Calculated properties

LC-ωPBE-D3(BJ)/SMD//B3LYP-D4 predicts that the aqueous-phase reaction of OH⁻ and N(CH3)4⁺ with the silicon cluster model SiH(SiH3)2-SiH3 that breaks the Si–Si bond (explicit solvation by 3 extra waters, 1 molar etchant in preassociated form, associative channel) (remark: this method missed its lab check; in ωB97M-V/SMD it lies below a neighboring minimum, so is no barrier from that side) has a relative Gibbs energy of the third transition state (hydrogen transfer, 25 °C, separated reactants = 0) of 53.4 kJ/mol.